First-principles data

At the LDA on r2SCAN+rVV10 geometries level, a free-standing (011) film of 3 cation layers cut from polar orthorhombic (Pca21) HfO2 (polar axis c, bare, faces named by its polarization as cut) (remark: not checked against measurements; the film left that phase as it relaxed, and what it became depends on the search) shows an excess energy per surface area (mean of both faces, relative to the crystal) of 1.742 J/m², an energy relative to the bulk monoclinic (P21/c) phase of 1394.7 meV per cation and a vacuum level at the polarization's positive face minus that at its negative face of -1.34 eV.
According to HSE06 on r2SCAN+rVV10 geometries, a freestanding (100)-oriented tetragonal ZrO2 (P42/nmc) thin film with a thickness of 8 cation layers (indices based on a 3.6 × 3.6 × 5.2 Å unit cell, -1.5% in-plane biaxial strain, no adsorbates) (remark: not checked against measurements; the film left that phase as it relaxed, and what it became depends on the search) has an excess energy per surface area (mean of both faces, relative to the equally strained crystal) of 1.181 J/m², an energy relative to the bulk monoclinic (P21/c) phase without strain of 440.9 meV per cation and a magnitude of the difference between its faces' vacuum levels of 0.00 eV.
According to LDA on r2SCAN+rVV10 geometries, a free-standing (111) film of 5 cation layers cut from polar orthorhombic (Pca21) Hf0.5Zr0.5O2 (polar axis c, Hf and Zr in alternate planes, with 1 × (3 O replaced by 2 N) on each face per 45 Å² cell) (remark: not checked against measurements; includes the effect of the field from its faces' net charge) has an excess energy per surface area (mean of both faces, relative to the crystal and free NH3 and H2O at 0 K) of 3.293 J/m², an energy relative to the bulk monoclinic (P21/c) phase and free NH3 and H2O at 0 K of 976.1 meV per cation and an energy change from the bare film (per 3 O replaced by 2 N, taking up NH3 and giving off H2O, negative if favorable) of 4.822 eV.